Formula	Symmetry	Theory	Result
Pd8In2S	Immm	HSE06	calculated band gap 0.0 eV
MnPo2O6	P21/c	HSE06	sizes of the largest moments within atomic spheres (Mn) 2.61 μB
CuGaCr4S8	F-43m	r2SCAN	shear modulus 48.0 GPa; Young's modulus 124 GPa; Poisson ratio 0.29; density 4.04 g/cm³; hydrostatic bulk modulus 96.9 GPa; universal anisotropy index 0.10
TiCu2	I4/mmm	r2SCAN	absorption of a small sphere in water (400 to 700 nm) 14 μm²/μm³; absorption of a small sphere in water (700 to 1350 nm) 4.3 μm²/μm³
Rb3BiPu2O9	P3m1	r2SCAN	electron mass (in the ab plane) 5.6 m_e; electron mass (along c) 6.9 m_e
Sc3Pt2Ga3	P-62m	r2SCAN	width of hyperbolic range 0.00 eV; mean interband ε2 from 800 to 2500 nm 45
Ca3ZnPu2N6	C2/m	r2SCAN	largest spin moment within a sphere 2.62 μB
Rh2SbTe2	P63/mmc	r2SCAN+rVV10	mean Bader basin volume (Rh) 17.8 Å³; mean Bader basin volume (Sb) 19.8 Å³; mean Bader basin volume (Te) 27.5 Å³